Simulation summary

At the r2SCAN-L level, oxygen-site phosphorus (next to 2 Cu) in Ca2 Cu1 O3 (#71) (sublattice concentration 1/15) shows a density of states within about 0.4 eV of the Fermi energy of 0.210 states/eV per atom.